Simulation summary

At the HSE06 level, the Si-vacancy pair (SiHf–VO) in monoclinic HfO2 in No. 14 (3-coordinate O site, mean O–Hf bond length 2.08 Å, spin-only moments 1 μB (charge +1) and 0 μB (charge 0), charge 0 in a higher-lying local minimum) (remark: one charge is never the lowest (negative U)) shows a mass-weighted lattice relaxation ΔQ between the +1 and 0 charge states of 3.78 amu^½ Å and a max. atomic displacement, +1/0 of 0.32 Å. According to HSE06, the N-vacancy pair (NO–VZn) in wurtzite ZnO in No. 186 (net magnetization 1 μB (q = +2), 2 μB (q = +1)) (remark: one charge is never the lowest (negative U); the same atoms are lower as another defect; it has rearranged away from the named sites) has a mass-weighted lattice relaxation ΔQ between the +2 and +1 charge states of 12.52 amu^½ Å and a max. atomic displacement, +2/+1 of 1.74 Å. At the r2SCAN level, a W interstitial (W_i) in sapphire (Al2O3) (net magnetization 0 μB (q = 0), 1 μB (q = -1)) (remark: one charge is never the lowest (negative U)) shows a mass-weighted lattice relaxation ΔQ between the 0 and -1 charge states of 7.64 amu^½ Å and a max. atomic displacement, 0/-1 of 1.27 Å. At the r2SCAN level, C on Al's site in wurtzite AlN in P63mc (net spin 1 μB at charge -2 and 0 μB at charge -3, in a metastable form at charge -3) (remark: it has rearranged away from the named sites; one charge is never the lowest (negative U)) shows a mass-weighted lattice relaxation ΔQ between the -2 and -3 charge states of 6.52 amu^½ Å and a max. atomic displacement, -2/-3 of 1.36 Å. At the HISS level, a native O interstitial (O_i) in periclase (MgO) (net magnetization 1 μB (q = -1), 0 μB (q = -2)) (remark: one charge is never the lowest (negative U)) shows a mass-weighted lattice relaxation ΔQ between the -1 and -2 charge states of 4.98 amu^½ Å and a max. atomic displacement, -1/-2 of 0.88 Å. At the HISS level, N on C's site next to interstitial N in 4H-SiC in P63mc (on the quasi-cubic site of C, net spin 1 μB at charge +1 and 0 μB at charge 0, in a metastable form at charge 0) (remark: it has rearranged away from the named sites) shows a mass-weighted lattice relaxation ΔQ between the +1 and 0 charge states of 2.68 amu^½ Å and a max. atomic displacement, +1/0 of 0.40 Å. According to HSE06, O interstitial near the amorphous HfO2/amorphous In2O3 interface (in amorphous In2O3, 2.3 Å away from interface 2, relaxed coordination 1 × In + 1 × O in charge state +2 and 3 × In in charge state -2) (remark: one site in one model; the glass itself may hold the carrier; the defect moves or rebonds away from this site; not converged with the cell's size; its depth differs with its charge; this method missed its lab check; includes rebonding) has a 1D configuration coordinate offset ΔQ, charge states 0/-2 of 21.6 amu^½ Å. At the DD-r2SCAN level, the B-C pair (BSi–CN) in beta-Si3N4 in No. 176 (3-coordinate N site, mean N–Si bond length 1.74 Å, spin-only moments 1 μB (charge -1) and 0 μB (charge -2), charge -1 in a higher-lying local minimum) (remark: the pair isn't bound at some charges) shows a mass-weighted lattice relaxation ΔQ between the -1 and -2 charge states of 0.92 amu^½ Å and a max. atomic displacement, -1/-2 of 0.08 Å.